P42/mnm SnO2 with [W_Sn] = 1.1×10²¹ cm⁻³ (4.17% of Sn sites), periodic array of neutral dopants, at the undoped r2SCAN lattice, no spin-orbit coupling / HSE06 on r2SCAN geometries (remark: not checked against measurements; dopant states pin the Fermi level, so the carrier count is an estimate) / fraction of the conduction band edge state on tungsten 1.6 % / CB edge exchange splitting (minority spin minus majority spin) 0.001 eV
β-Ga2O3:W (C2/m) with [W] = 1.6×10²¹ cm⁻³ (4.17% of the Ga sites), periodic array of neutral dopants, site beside 6 O, at the undoped r2SCAN lattice, site symmetry m, no spin-orbit coupling / LAK on r2SCAN geometries (remark: not checked against measurements; dopant states pin the Fermi level, so the carrier count is an estimate) / fraction of the conduction band edge state on tungsten 8.2 % / CB edge exchange splitting (minority spin minus majority spin) 0.029 eV